First-principles data

compound  space group  method  remark  mean electron mass [electron masses]
SrGa2SiN4  I-42m  r2SCAN  -  0.21
CaMgPH  P4/nmm  PBEsol  -  0.40
AgNa2BiBr6  R3  PBEsol+D3(BJ)  -  0.76
ordered HgBe2S1.5Se1.5  P3m1  PBEsol+D3  -  0.19
Rb2TlPO4  I-42m  PBEsol  -  1.82
CaNb2O6  C2/m  vdW-DF  -  1.27
ordered Mg0.5Zn0.5Se  P3m1  PBEsol  -  0.13
GaVO4  I-4  TASK  -  2.92
ordered In0.75Al0.25Sb0.25As0.75  Amm2  HSE06  -  0.04
Cu2AlBSe4  I-4  r2SCAN  -  0.16
BaAgBiS3  P21/m  r2SCAN  -  0.40
LiZrPdAl  F-43m  WC  -  1.04
Al7P2As3Sb2  R3m  PBEsol+D3(BJ)  doubtful: the gap is so narrow that the bands may be inverted  0.33
CuAgCl2  P-4m2  r2SCAN  -  0.26
Cs3ClBr2  P-3m1  PBEsol  -  0.38
ordered InSi0.5Ge0.5S3  Cm  optB86b-vdW  -  0.41
ordered Cs0.5K1.5AuAs  Pm  r2SCAN  -  0.34
AgAuAl2O4  P-6m2  LDA  -  0.54
RbAg2CuS2  I4/mmm  v2-sregTM  -  0.23
Na2Cd2SSe2  C2/m  PBEsol  -  0.17
ZrPtSSe3  Pm  OFR2  doubtful  0.48
CaZnHgF6  Imm2  HSE06  -  0.51
ordered Na0.5Li0.5ZnI3  Cm  r2SCAN  -  0.36
ordered SrTe0.25Se0.75  P4/mmm  r2SCAN  doubtful  0.37
BeZn2S3  P3m1  HSE06  doubtful  0.24
ZnAl2SnN4  I-42m  PBEsol  -  0.19
Ag2HgGeS2Se2  Fmm2  mBJ  -  0.15
NaZnCl3  Cmc21  HSE06+D3(BJ)  -  0.43
LiIrSe2  R-3m  BEEF-vdW  doubtful  0.35
NbOIBr  P1  vdW-DF3-opt2  doubtful  0.93
NaAlPb2O6  R3  HSE06  -  0.27
HgPbS  Pmn21  r2SCAN  -  0.35